Calculated properties

Crystal; Space group; Functional; Result
Al₃GaTe₄; P3m1, no. 156; r²SCAN+rVV10; K0 25 GPa
InSiSe3; P-31m; DD-r²SCANH with spin-orbit coupling; Eg^dir − Eg (DD-r2SCANH) 0.38 eV